First-principles data

Crystal  Space group  System  Functional  Remark  Result
MgLa₂Co₂  P4/mbm, no. 127  (101) face, 8.7-Å-thick slab  HSE06 hybrid DFT  -  DOS near EF (about ±0.2 eV) 0.533 states/eV per atom
La₆AgIn₅  -  slab cut parallel to the (010) plane, around 8 Å thick, {110} surface in the parent cubic setting, substitutional Ga on the outermost In sites  WC  -  DOS near EF (about ±0.2 eV) 1.177 states/eV per atom
PdAg₃  Pmmn, no. 59  (100) face, 7.0-Å-thick slab  HSE06 hybrid DFT  doubtful  DOS near EF (about ±0.2 eV) 0.257 states/eV per atom
BaLaTe₂  R-3m, no. 166  (11-20) face, 9.3-Å-thick slab  r²SCAN+rVV10  -  DOS near EF (about ±0.2 eV) 0.542 states/eV per atom
Mg₄LaIr₂  P4₂/mnm, no. 136  (100) face, 4.2-Å-thick slab  HSE06 hybrid DFT  -  DOS near EF (about ±0.2 eV) 0.384 states/eV per atom
NbCoSi  P4/nmm, no. 129  (001) face, 6.2-Å-thick slab  HSE06 hybrid DFT  -  DOS near EF (about ±0.2 eV) 0.362 states/eV per atom
Ba₂Pt₂Al  R-3m, no. 166  (10-10) face, 3.8-Å-thick slab  SCAN+rVV10  doubtful: the cells may differ in a second way, such as a distortion that only some of them made, so their differences needn't come from the stated change  DOS near EF (about ±0.2 eV) 0.572 states/eV per atom
HfZrBi  I4mm, no. 107  (100) face, 11.2-Å-thick slab  DFT (PBEsol)  -  DOS near EF (about ±0.2 eV) 0.999 states/eV per atom
TaNb2C2  R-3m  (11-20) surface, 4.7 Å film  r2SCAN meta-GGA  -  DOS near EF (about ±0.2 eV) 0.714 states/eV per atom
GdPt2In  P63/mmc  (10-10) surface, 3.9 Å film  DFT (PBEsol)  -  DOS near EF (about ±0.2 eV) 0.993 states/eV per atom; largest atomic spin magnetic moment 6.922 Bohr magnetons
ZrTiSi  I4/mmm, no. 139  (001) face, 14.7-Å-thick slab  r²SCAN+SOC  -  DOS near EF (about ±0.2 eV) 1.029 states/eV per atom
SnGeTe3  Ima2  (010) surface, 12.6 Å film  DFT-LDA  doubtful  DOS near EF (about ±0.2 eV) 0.340 states/eV per atom
Ti₂Pd₂Sn  R-3m, no. 166  (0001) face, 9.5-Å-thick slab  r2SCAN meta-GGA  -  DOS near EF (about ±0.2 eV) 0.538 states/eV per atom; spin polarisation of the electronic states near the Fermi level 31.20 %; largest atomic spin magnetic moment 0.840 Bohr magnetons
Ti₄Fe₅Ga  P4/mmm, no. 123  -  DFT (PBEsol)  -  DOS near EF (about ±0.2 eV) 0.415 states/eV per atom; G_VRH 107.3 GPa; Hill Young's modulus EH 275.1 GPa; C11 401.1 GPa; C12 116.8 GPa; C13 113.7 GPa
AgSn₄  P4/nbm, no. 125  (101) face, 8.8-Å-thick slab  DFT-LDA  doubtful  DOS near EF (about ±0.2 eV) 0.386 states/eV per atom
W₂MoVO₈  Cmmm, no. 65  (010) face, 10.2-Å-thick slab  DFT (PBEsol)  doubtful  DOS near EF (about ±0.2 eV) 0.406 states/eV per atom; spin polarisation of the electronic states near the Fermi level -0.16 %; largest atomic spin magnetic moment 1.020 Bohr magnetons
Zr₂V₃Pt  P6₃/mmc, no. 194  (10-10) face, 4.4-Å-thick slab  HSE06 hybrid DFT  -  DOS near EF (about ±0.2 eV) 0.912 states/eV per atom
WPt2  Cmcm  (001) surface, 6.8 Å film  MVS  -  DOS near EF (about ±0.2 eV) 0.579 states/eV per atom
HfPd₂Cu  Pmmn, no. 59  (100) face, 6.8-Å-thick slab  HSE06 hybrid DFT  -  DOS near EF (about ±0.2 eV) 0.240 states/eV per atom
TaWMo₂  P4/mmm, no. 123  (110) face, 4.5-Å-thick slab  r2SCAN meta-GGA  -  DOS near EF (about ±0.2 eV) 1.118 states/eV per atom
HfZrSn  P4/nmm  -  N12  -  DOS near EF (about ±0.2 eV) 0.717 states/eV per atom
Co2TlSe2  I4/mmm  (101) surface, 3.6 Å film  DFT-LDA  -  DOS near EF (about ±0.2 eV) 1.036 states/eV per atom
AgSO4  I-4  (100) surface, 11.7 Å film  r2SCAN meta-GGA  -  DOS near EF (about ±0.2 eV) 0.621 states/eV per atom
ZrNb₂Te₆  C2/m, no. 12  nanosheet, 2-layer  HLE17  doubtful: the cells may differ in a second way, such as a distortion that only some of them made, so their differences needn't come from the stated change  DOS near EF (about ±0.2 eV) 0.726 states/eV per atom